First-principles data

tetragonal Al1 Ti1 in P4/mmm, L1₀, (111)[1-10] shear, other stresses relaxed
functional: r2SCAN
remark: run without spin, though a magnetic state lies lower at the highest stress
shortest Ti-Al distance (among the unstrained crystal's neighbours, at the highest stress): 2.74 Å
longest Ti-Al distance (among the unstrained crystal's neighbours, at the highest stress): 3.13 Å
shortest Ti-Ti distance (among the unstrained crystal's neighbours, at the highest stress): 2.75 Å
longest Ti-Ti distance (among the unstrained crystal's neighbours, at the highest stress): 2.81 Å
shortest Al-Al distance (among the unstrained crystal's neighbours, at the highest stress): 2.75 Å
longest Al-Al distance (among the unstrained crystal's neighbours, at the highest stress): 2.81 Å